crystal & symmetry & method & DOS within ~0.2 eV of E$_{F}$ [states/eV per atom] \\
\hline
TiMo$_{7}$ & P4/mmm & DFT (LDA) & 0.522 \\